Calculated properties

PET-MAD (a learned potential) run on O hopping along Si⁰-Si²⁺-O at a Si(001)/SiO2 interface, model B (entry 32: Si-Si 2.38 Å, Si-O-Si 143°) at +4.0% strain finished: final-state energy relative to the initial state of the hop = 5.22 eV, migration barrier height ΔEm = 5.32 eV